DFT results

* rhombohedral Sc₃CoNi₈ intermetallic (space group R3m, #160): r²SCAN atomic volume 12.8 Å³/atom
* monoclinic K₃Ra₂UO₆ (potassium radium uranium oxide) (space group C2/m, #12): r²SCAN+U electron effective mass 1.60 m₀
* CaRhF6 (space group C2/m): r²SCAN electric field gradient Vzz at Ca -1.55 ×10²¹ V/m², EFG asymmetry parameter η at the Ca site 0.14, modulus of the calcium nuclear quadrupole coupling e²Qq/h 1.52 MHz, highest nuclear quadrupole resonance frequency of calcium 0.326 MHz, electric field gradient Vzz at Rh -26.6 ×10²¹ V/m², EFG asymmetry parameter η at the Rh site 0.01
* monoclinic Sc₄Hf₃Zr intermetallic (space group C2/m, #12): r²SCAN net spin moment μS from a spin-orbit calculation 0.99 μB per formula unit